{"formula": "rhombohedral MgZnO2", "sg": "R3m, No. 160", "case": "at 4 GPa", "xc": "PET-OMAD-S (machine-learned potential)", "cell volume per atom [A^3/atom]": 11.5}
{"formula": "tetragonal GaAl4P5", "sg": "I-4, No. 82", "xc": "GFN1-xTB (tight binding)", "cell volume per atom [A^3/atom]": 21.6}
{"formula": "cubic MgYAgCu", "sg": "F-43m, No. 216", "xc": "HSE03", "density of electronic states g(E) within roughly 0.2 eV on either side of the Fermi level [states/eV per atom]": 0.711, "Fermi-surface average of vF [10⁵ m/s]": 5.409}
{"formula": "rhombohedral Ti2NbV3N6", "sg": "R3, No. 146", "xc": "PBEsol", "cell volume per atom [A^3/atom]": 9.2}
{"formula": "hexagonal Cr2InB", "sg": "P63/mmc, No. 194", "xc": "r²SCAN", "cell volume per atom [A^3/atom]": 13.3}
{"formula": "Hg3Zn5S5Se3", "sg": "P3m1", "case": "+2.4% biaxial strain in the (0001) plane", "xc": "HSE06", "cell volume per atom [A^3/atom]": 24.0}
{"formula": "tetragonal BaGaN", "sg": "P4/nmm, No. 129", "xc": "HISS", "calculated band gap [eV]": 0.00}
{"formula": "rhombohedral NbV2S3", "sg": "R32, No. 155", "xc": "r²SCAN", "density of electronic states g(E) within roughly 0.4 eV on either side of the Fermi level [states/eV per atom]": 0.714, "alloy formation enthalpy from the P-6m2 parent compounds NbS and VS [meV atom⁻¹]": 24.02}
{"formula": "orthorhombic ZrRu2In", "sg": "Cmmm, No. 65", "xc": "r²SCAN", "cell volume per atom [A^3/atom]": 16.9}
{"formula": "TiAuIn2", "sg": "P4/mmm", "case": "-3.6% uniaxial strain along [001]", "xc": "PET-OMat-S (machine-learned potential)", "lowest ω_opt(Γ) (< 0 if imaginary) [cm-1]": 50.86}
{"formula": "rocksalt strontium oxide", "sg": "Fm-3m, No. 225", "case": "-0.5% uniaxial strain along [110]", "experiment": "unstrained SrO (rock salt, Fm-3m): density 4.99 g/cm³ (300 K, X-ray density)", "xc": "r²SCAN", "ρ_calc [g/cm³]": 4.995, "nearest-neighbor distance averaged over all atoms [Å]": 2.580, "minimum first-shell distance around Sr [Å]": 2.580, "first-shell Sr bond distance (max.) [Å]": 2.587, "average transverse strain [%]": 0.119}
{"formula": "orthorhombic Mg4STe3", "sg": "Amm2, No. 38", "xc": "r²SCAN", "calculated band gap [eV]": 2.24}